Simulation summary

| compound | space group | functional | result |
|---|---|---|---|
| monoclinic F₈Hg₂Na | C2/m, #12 | r2SCAN+rVV10 | formation energy per atom -1.52 eV/atom |
| SrSiN2 | C2/c | DFT (r2SCAN) | electron effective mass 0.60 m_0 |